the Σ3 (441)/(225)[1-10] asymmetric tilt grain boundary in bcc W was studied in r²SCAN (remark: not checked against measurements), where its work of separation to the crystal's plain, relaxed faces equals 5.31 J/m² and its work of cleaving the perfect crystal on the boundary's planes equals 7.69 J/m².